AM05 predicts that Cu2CdGeSSe3(010) [#8] (16.0 Å slab) has an electron affinity of 4.51 eV.

hybrid DFT (HSE06) gives YLuS3(110) [#63] (10.7 Å slab) an electron affinity of 4.12 eV.

LAK gives orthorhombic silver indium diselenide(010) (17.1 Å slab) an electron affinity of 4.51 eV.

DFT (r2SCAN) gives Cd substituting for Ga (site 4 of 6) in a sheet of Ga3SeS2 (1 in 18) an electron affinity of 5.55 eV.

HISS predicts that PbClBr(110) [#62] (7.8 Å slab) has an electron affinity of 3.17 eV.

DFT (LDA) gives KAgF6(11-20) [#166] (11.5 Å slab) an electron affinity of 8.51 eV.

sX-LDA gives a (100) film of Ba2OHI (about 12 Å thick (on the ordered crystal's own axes), with Pb for the outermost Ba) an electron affinity of 2.53 eV.

MS1 predicts that the (010) surface of Ga2SSeTe [Cm] (9.7 Å film) has an electron affinity of 3.71 eV.

DFT-PBEsol gives CaAgF3(11-20) [#161] (5.9 Å slab) an electron affinity of 3.30 eV.

HISS gives ordered Cd0.8Hg0.2S0.2Te0.8(11-20) [#160] (4.5 Å slab) an electron affinity of 3.23 eV.

WC predicts that KAuSe(010) [#63] (16.3 Å slab) has an electron affinity of 2.48 eV.

hybrid DFT (HSE06) gives ordered Sn0.2Ge0.8Se0.4Te0.6(11-20) [#160] (8.3 Å slab) an electron affinity of 3.94 eV.